DFT results

compound & space group & functional & remark & mixing enthalpy (reference states: Nb and Au, both in space group Im$\bar{3}$m) [meV per atom] \\
\hline
NbAu$_3$ & Fm$\bar{3}$m, #225 & MACE-MPA-0 (machine-learned potential) & doubtful: the cell and its end members may not have kept one structure & -19.87 \\